Simulation summary

Y4ZrSi3 (P-31m), Nb substituting for Zr, 1 in 4 / optPBE-vdW / ΔE_sub 0.6 eV
GeSi3C3Sn (Pm), Sb substituting for Sn, 1 in 4 / vdW-DF-C09 (remark: doubtful: it includes the strain energy of another functional's geometry) / ΔE_sub 1.3 eV
TaNbWCo9 (C2, monoclinic), Ti_Nb center, 1-in-4 replacement / HSE (remark: doubtful: it includes the strain energy of another functional's geometry) / ΔE_sub -0.8 eV
ScCoIn5 (P4/mmm), Fe substituting for Co, 1 in 4 / PET-OMat-S (machine-learned potential) / ΔE_sub 0.5 eV